Calculated properties

amorphous Ge21Si9Te47.6Se22.4 by DFT-HSE06 (remark: a learned potential made the glass) → computed gap without tail states 1.51 eV
As19Sb23Te23.8Se34.2 glass by DFT-HSE06 (remark: a learned potential made the glass) → computed gap without tail states 1.60 eV
amorphous Ge31As27Se42 by DFT-HSE06 (remark: a learned potential made the glass) → computed gap without tail states 1.84 eV
Sb19Te81 glass by DFT-HSE06 (remark: a learned potential made the glass) → computed gap without tail states 1.03 eV
Ga15Ge7Si9Te69 glass by DFT-HSE06 (remark: a learned potential made the glass) → computed gap without tail states 1.30 eV
amorphous As26Se74 by DFT-HSE06 (remark: a learned potential made the glass) → computed gap without tail states 2.10 eV
As60Se6.8S33.2 glass by DFT-HSE06 (remark: a learned potential made the glass) → computed gap without tail states 2.13 eV
Ga6Ge12Sb20Se62 glass by DFT-HSE06 (remark: a learned potential made the glass) → computed gap without tail states 2.23 eV
Ge6As27Sb12Te55 glass by DFT-HSE06 (remark: a learned potential made the glass) → computed gap without tail states 1.26 eV
amorphous Ge16S84 by DFT-HSE06 (remark: a learned potential made the glass) → computed gap without tail states 3.28 eV
Ge19Si14Sb24S43 glass by DFT-HSE06 (remark: a learned potential made the glass) → computed gap without tail states 2.03 eV
amorphous Ge24Sb22Si6Te48 by DFT-HSE06 (remark: a learned potential made the glass) → computed gap without tail states 1.30 eV
Ge14As18Sb6Se62 glass by r2SCAN+D3 (remark: a learned potential made the glass) → computed gap without tail states 1.70 eV
Ge19As35S46 glass by r2SCAN+D3 (remark: a learned potential made the glass) → computed gap without tail states 1.92 eV
Ge22Te33.5Se44.5 glass by DFT-HSE06 (remark: a learned potential made the glass) → computed gap without tail states 1.83 eV
amorphous As27Ge18Si11Te36.1Se7.9 by DFT-HSE06 (remark: a learned potential made the glass) → computed gap without tail states 1.57 eV
Ga9Ge30Si7Se54 glass by DFT-HSE06 (remark: a learned potential made the glass) → computed gap without tail states 2.06 eV
Ga12As11.5Sb24Se52.5 glass by DFT-HSE06 (remark: a learned potential made the glass) → computed gap without tail states 1.95 eV
amorphous As39Ge11.5Te37.1Se12.4 by DFT-HSE06 (remark: a learned potential made the glass) → computed gap without tail states 1.53 eV
Ga6Si17Te77 glass by DFT-HSE06 (remark: a learned potential made the glass) → computed gap without tail states 1.42 eV
amorphous As41Te40.1S18.9 by r2SCAN+D3 (remark: a learned potential made the glass) → computed gap without tail states 1.18 eV
Ge21S79 glass by DFT-HSE06 (remark: a learned potential made the glass) → computed gap without tail states 3.20 eV
amorphous As31Ge18Te41.8Se9.2 by DFT-HSE06 (remark: a learned potential made the glass) → computed gap without tail states 1.48 eV
amorphous As22Ge15Se63 by DFT-HSE06 (remark: a learned potential made the glass) → computed gap without tail states 2.37 eV
amorphous As44Te36.4Se19.6 by DFT-HSE06 (remark: a learned potential made the glass) → computed gap without tail states 1.55 eV
As19Te62.4S18.6 glass by DFT-HSE06 (remark: a learned potential made the glass) → computed gap without tail states 1.39 eV